Calculated properties

Task: estimate the r2SCAN meta-GGA result for substitutional Al on the Si site (site 3 of 3) in Ir$_{3}$La$_{2}$MnSi$_{4}$ [C222] (1 in every 12 substituted).
Answer: density of electronic states g(E) within roughly 0.4 eV on either side of the Fermi level 0.595 states/eV per atom, spin polarization near E$_{F}$ -1.66 %, net spin magnetic moment per cell 8.987 μ_B and highest spin moment of any atom 3.266 μ_B

Task: estimate the GGA-PBEsol result for a neutral Ga vacancy defect (next to 10 Ga and 2 Mg) in Ga$_{5}$Mg [R32] (calculated in a cell of 24 atoms).
Answer: density of electronic states g(E) within roughly 0.4 eV on either side of the Fermi level 0.385 states/eV per atom